Calculated properties

LDA on r²SCAN+rVV10 geometries predicts that an isolated slab with 8 metal-atom layers built from bulk ferroelectric Pca21 ZrO2 in the (101) orientation (polar axis c, with 1 × (O²⁻ added on the positive face and O²⁻ taken off on the negative face) per 37 Å² cell) (remark: not checked against measurements; includes the effect of the field from its faces' net charge) has an excess energy per surface area (mean of both faces, relative to the crystal) of 1.918 J/m², an energy relative to the bulk monoclinic (P21/c) phase of 595.0 meV per cation and an energy change from the bare film (per pair of charges put on the faces, negative if favorable) of -0.485 eV.
LDA on r²SCAN+rVV10 geometries gives an unsupported 2-cation-layer HfO2 (001) slab cleaved from the tetragonal P42/nmc phase (indexed on a 3.6 × 3.6 × 5.2 Å cell, with 2 × (O replaced by 2 F) on each face per 25 Å² cell) (remark: not checked against measurements; the film left that phase as it relaxed, and what it became depends on the search) an excess energy per surface area (mean of both faces, relative to the crystal and free HF and H2O at 0 K) of -1.490 J/m², an energy relative to the bulk monoclinic (P21/c) phase and free HF and H2O at 0 K of -1067.8 meV per cation and a magnitude of the difference between its faces' vacuum levels of 0.00 eV.